Simulation summary

Au2AlBi (R-3m) | DFT-r2SCAN | average partial charge on gold by Bader partitioning: -1.23 e | average partial charge on aluminum by Bader partitioning: 1.86 e | average partial charge on bismuth by Bader partitioning: 0.59 e
K2ZrSnTe4 (P2/m) | r2SCAN+rVV10 | imaginary dielectric function ε2 (interband only) at 0.5 eV: 0.24 | imaginary dielectric function ε2 (interband only) at 0.75 eV: 1.2 | imaginary dielectric function ε2 (interband only) at 1 eV: 8.4 | imaginary dielectric function ε2 (interband only) at 1.25 eV: 15 | imaginary dielectric function ε2 (interband only) at 1.5 eV: 13 | imaginary dielectric function ε2 (interband only) at 2 eV: 4.1
Hf6CrGa2 (P-62m) | DFT-r2SCAN | per-atom electron population of the occupied Ga(4p) states: 2.5 | centre of gravity of the occupied Ga 4p states with respect to the Fermi energy: -2.32 eV
BaCaHgBi2 (Cmc2_1) | r2SCAN+rVV10 | reflectance dip wavelength: 390 nm | R_min at the reflectivity dip: 46 %
Ti4Co2Ga5 (P2/m) | DFT-r2SCAN | volume per atom: 15 Å³ per atom
Y2ScRhGa3Ge2 (Amm2) | DFT-r2SCAN | per-atom electron population of the occupied Y(4d) states: 2.2 | centre of gravity of the occupied Y 4d states with respect to the Fermi energy: -2.96 eV | per-atom electron population of the occupied Sc(3d) states: 1.8 | centre of gravity of the occupied Sc 3d states with respect to the Fermi energy: -2.28 eV | per-atom electron population of the occupied Rh(4d) states: 8.3 | centre of gravity of the occupied Rh 4d states with respect to the Fermi energy: -3.10 eV
Nb2VW (Fm-3m) | DFT-r2SCAN | magnitude of ms(V) with SOC: 1.41 μ_B
Ti2CoCu (P4/mmm) | DFT-r2SCAN | average Bader volume of Ti: 10.5 Å^3 | average Bader volume of Co: 17.4 Å^3 | average Bader volume of Cu: 17.3 Å^3
TlV3O6(SeO3)2 (P6_3) | DFT-r2SCAN | conduction-band density-of-states effective mass: 15 m_0 | effective density of states in the conduction band at 300 K: 1.5e+21 cm⁻³ | energy separation between the two lowest conduction bands: 0.00 eV | effective mass of holes: 4.1 m_0 | hole density-of-states effective mass: 13 m_0 | effective density of states for holes at T = 300 K: 1.1e+21 cm⁻³
CoAl5 (I4/mcm) | DFT-r2SCAN | bare Drude plasma energy: 2.68 eV | lowest bare plasma energy over all polarisations: 2.34 eV | first (lowest) plasmon energy: 17.08 eV | αs (opaque sample): 41 % | fraction of daylight transmitted by a 10-nm-thick film: 13 % | hyperbolic bandwidth: 0.00 eV
Al2RhBr8 (C2/m) | r2SCAN+rVV10 | volume per atom: 30 Å³ per atom
Mo2Te3Se (P-6m2) | r2SCAN+rVV10 shifted to the HSE06 gap | calculated energy difference ΔE (absorption onset minus band gap): 0.81 eV | direct optical absorption onset E_onset at 10 μm⁻¹: 1.61 eV | 589 nm absorption coefficient due to k-conserving transitions: 34 per μm | maximum theoretical PV efficiency for a 0.5-micrometer-thick absorber (direct absorption only): 8.3 %